Computed values

With PBE+D3(BJ), we obtain for an ultrathin sheet of tetragonal AgI (space group P4/nmm) (1 layer) an electron affinity of 3.60 eV. With DFT-PBE, we obtain for the tetragonal F1 P1 Sr1 Zn1(100) surface (space group P4/nmm) (4.0 Å film) an electron affinity of 3.17 eV. With DFT-PBE, we obtain for the trigonal Al1 As1 Ga1 Sb1(11-20) surface (space group P3m1) (4.2 Å film) an electron affinity of 3.76 eV. With DFT-r2SCAN, we obtain for the (001) surface of rutile SnO2 (space group P42/mnm) (8.0 Å film) an electron affinity of 5.72 eV. In the lab, SnO2 (P42/mnm) shows an electron affinity of 4.8 eV. With HSE06@PBE, we obtain for a (001) film of KF (about 14 Å thick, with Ag for the outermost K) an electron affinity of 4.14 eV. Calculations on the monoclinic Hf1 O4 Sn1(010) surface (space group P21/c) (4.8 Å film) with DFT-PBEsol yield an electron affinity of 5.41 eV. With PBE+D3(BJ), we obtain for an ultrathin sheet of 6H-CdI2 (space group P-3m1) (1 layer) an electron affinity of 3.83 eV. With DFT-PBE, we obtain for the (11-20) surface of SnGe4Si (space group P3m1) (4.1 Å film, hydrogen-capped) an electron affinity of 3.22 eV. Calculations on the tetragonal Br1 Cl4 Cs2 I1 Ti1(100) surface (space group I4mm) (11.1 Å film) with DFT-r2SCAN yield an electron affinity of 4.76 eV. With DFT-PBE, we obtain for the (010) surface of InGaAl2P4 (space group Cm) (6.0 Å film) an electron affinity of 4.90 eV. Calculations on an ultrathin sheet of rhombohedral Sb2 Se2 Te1 (space group R3m) (1 layer) with PBE+D3 (remark: doubtful) yield an electron affinity of 4.16 eV. With DFT-r2SCAN, we obtain for the monoclinic Cd2 Hg1 S2 Se1(010) surface (space group Cm) (4.1 Å film) an electron affinity of 3.93 eV. With HSE06@PBE, we obtain for a sheet of Sn3Se5S (space group R3) (2 layers) (remark: doubtful) an electron affinity of 5.14 eV. Calculations on the zinc-blende SiGe(110) surface (space group F-43m) (9.9 Å film, hydrogen-capped) with DFT (LDA) yield an electron affinity of 3.42 eV. With DFT (LDA), we obtain for the (10-10) surface of Pb4S3Se (space group R-3m) (6.2 Å film) an electron affinity of 4.57 eV. With PBE0@PBE, we obtain for the (100) surface of Cd2ZnS3 (space group C2) (18.0 Å film) an electron affinity of 3.78 eV. With DFT (LDA), we obtain for the orthorhombic Al2 As2 Ga1 N1(100) surface (space group Imm2) (7.6 Å film) an electron affinity of 4.00 eV. With DFT-r2SCAN, we obtain for the tetragonal Li1 Sb1 Te2(100) surface (space group P-421m) (7.3 Å film) an electron affinity of 4.15 eV. With DFT-PBEsol, we obtain for the (001) surface of ScInN2 (space group I41/amd) (9.1 Å film) an electron affinity of 3.62 eV. Calculations on the rock-salt KCl(110) surface (11.0 Å film) with HSE06@PBE yield an electron affinity of 1.19 eV. In experiments on KCl (Fm-3m), the electron affinity is 0.413 eV. With DFT (LDA), we obtain for the (11-20) surface of SnSi3 (space group R3m) (8.1 Å film, hydrogen-capped) an electron affinity of 3.74 eV. With HSE03, we obtain for the (100) surface of Bi2O2S (space group I4/mmm) (3.8 Å film) an electron affinity of 3.10 eV. With DFT-PBE, we obtain for the orthorhombic Nb2 O5(010) surface (space group Pmmn) (12.9 Å film) an electron affinity of 4.42 eV. In experiments on Nb2 O5 (phase not stated), the electron affinity is 4.25 eV (from conduction band minimum versus vacuum). Calculations on a (100) film of SrCdGeTe4 (about 13 Å thick (on the ordered crystal's own axes)) with DFT (LDA) yield an electron affinity of 5.00 eV. With DFT-PBEsol, we obtain for the tetragonal Al2 As3 In1(100) surface (space group I-4m2) (6.2 Å film) an electron affinity of 4.97 eV. With rVV10, we obtain for a (11-20) slab of In2 P1 Sb1 (about 9 Å thick ({110} on the underlying cubic axes), with Bi for the outermost Sb) an electron affinity of 3.92 eV. With revTPSS, we obtain for the (10-10) surface of w-BN (space group P63mc) (8.9 Å film) an electron affinity of 2.48 eV. Experimentally, BN (cubic, F-43m) has an electron affinity of -0.3 eV. With DFT-HSE06, we obtain for the monoclinic O5 Ta1 V1(010) surface (space group P21/m) (5.6 Å film) an electron affinity of 4.47 eV. With PBE+rVV10L, we obtain for the (10-10) surface of 2H-SiC (space group P63mc) (13.4 Å film, hydrogen-capped) an electron affinity of 2.37 eV. Calculations on the (010) surface of GeSiP2 (space group Cm) (6.9 Å film) with DFT (LDA) yield an electron affinity of 4.78 eV. Calculations on an ultrathin sheet of S4 Se4 Si1 Sn3 with HSE06@PBE (remark: doubtful) yield an electron affinity of 5.49 eV. With DFT-PBE, we obtain for an ultrathin sheet of In2 S1 Se1 (remark: doubtful) an electron affinity of 4.24 eV.